Computed values

DFT-PBEsol gives IIn (space group P6<sub>3</sub>/mmc) a shear modulus (Hill average) of 5.17 GPa, a Young's modulus (Hill average) of 14.07 GPa, an elastic constant C11 of 17.78 GPa, an elastic constant C12 of 13.78 GPa and an elastic constant C13 of 18.52 GPa. DFT-PBEsol gives Si<sub>3</sub>Sn (space group Fmm2) (biaxial ε<sub>∥</sub> = +1%, (001) plane) a shear modulus (Hill average) of 35.29 GPa, a Young's modulus (Hill average) of 89.81 GPa, an energy relative to the unstrained cell of 1.794 meV/atom, a mean in-plane stress, positive in tension of 1.219 GPa, a Poisson's ratio (Hill average) of 0.272 and a longitudinal speed of sound in a polycrystal of 5.760 km/s. PET-OMAD-S (machine-learned potential) gives LiNa<sub>2</sub>O<sub>6</sub>Rh<sub>3</sub> (space group C2/m) a shear modulus (Hill average) of 60.52 GPa, a Young's modulus (Hill average) of 156.0 GPa, a highest zone-centre vibration of the computed cell of 551.1 cm⁻¹, an energy of mixing from NaRhO2 and LiRhO2 in the R-3m structure of 16.19 meV/atom, a Poisson's ratio (Hill average) of 0.289 and a longitudinal speed of sound in a polycrystal of 5.772 km/s. PET-OMat-S (machine-learned potential) gives C<sub>2</sub>HfTi (space group P4/mmm) a shear modulus (Hill average) of 159.8 GPa, a Young's modulus (Hill average) of 390.2 GPa, an elastic constant C11 of 444.5 GPa, an elastic constant C12 of 145.4 GPa, an elastic constant C13 of 110.0 GPa and an elastic constant C33 of 478.5 GPa. Experiment gives GaP (F-43m) a shear modulus of 56.5 GPa, a Young's modulus of 142.9 GPa (zincblende, isotropic polycrystal average), a C11 of 141.2 GPa (cubic ZnS structure), a C12 of 62.5 GPa (cubic, single crystal) and a C44 of 70.33 GPa (single crystal, 300 K). PET-OMAD-S (machine-learned potential) gives zinc-blende GaP (space group F-43m) a shear modulus (Hill average) of 44.90 GPa, a Young's modulus (Hill average) of 113.1 GPa, an elastic constant C11 of 118.8 GPa, an elastic constant C12 of 58.07 GPa, an elastic constant C44 of 58.40 GPa and a highest zone-centre vibration of the computed cell of 355.4 cm⁻¹. MACE-MPA-0 (machine-learned potential) gives AgCo<sub>2</sub>Ta (space group P4/mmm) a shear modulus (Hill average) of 81.49 GPa, a Young's modulus (Hill average) of 216.3 GPa, an elastic constant C11 of 302.6 GPa, an elastic constant C12 of 115.7 GPa, an elastic constant C13 of 194.9 GPa and an elastic constant C33 of 279.7 GPa. PET-OMAD-S (machine-learned potential) predicts that RbLiS (space group P4/nmm) has a shear modulus (Hill average) of 17.54 GPa, a Young's modulus (Hill average) of 43.01 GPa, an elastic constant C11 of 57.21 GPa, an elastic constant C12 of 8.94 GPa, an elastic constant C13 of 16.67 GPa and an elastic constant C33 of 38.48 GPa. SevenNet-0 (machine-learned potential) gives TiNbMoAl (space group F-43m) (on the lattice of TiNbMoRu) a shear modulus (Hill average) of 21.00 GPa, a Young's modulus (Hill average) of 60.63 GPa, an elastic constant C11 of 193.4 GPa, an elastic constant C12 of 170.6 GPa, an elastic constant C44 of 31.56 GPa and a Poisson's ratio (Hill average) of 0.443. DFT-PBEsol predicts that SbSr (space group P-62m) has a shear modulus (Hill average) of 20.31 GPa, a Young's modulus (Hill average) of 51.11 GPa, an elastic constant C11 of 63.30 GPa, an elastic constant C12 of 29.79 GPa, an elastic constant C44 of 23.82 GPa and a Poisson's ratio (Hill average) of 0.258. PET-MAD-S 1.6 (machine-learned potential) gives CMoSiW (space group P3m1) a shear modulus (Hill average) of 138.1 GPa, a Young's modulus (Hill average) of 352.0 GPa, an elastic constant C11 of 408.5 GPa, an elastic constant C12 of 134.0 GPa, an elastic constant C13 of 215.9 GPa and an elastic constant C33 of 401.1 GPa. PET-OMAD-S (machine-learned potential) predicts that CuNb<sub>2</sub>Ru (space group P4/mmm) has a shear modulus (Hill average) of 44.35 GPa, a Young's modulus (Hill average) of 123.1 GPa, an elastic constant C11 of 250.6 GPa, an elastic constant C12 of 145.9 GPa, an elastic constant C13 of 170.5 GPa and an elastic constant C33 of 189.1 GPa. DFT-PBEsol predicts that rock-salt RbH (space group Fm-3m) has a shear modulus (Hill average) of 9.11 GPa, a Young's modulus (Hill average) of 21.97 GPa, an elastic constant C11 of 28.14 GPa, an elastic constant C12 of 4.57 GPa and an elastic constant C44 of 7.67 GPa.